{"formula": "AuCu2Zn", "sg": "I-4m2", "xc": "PBEsol", "ΘD (elastic) [K]": 255.6}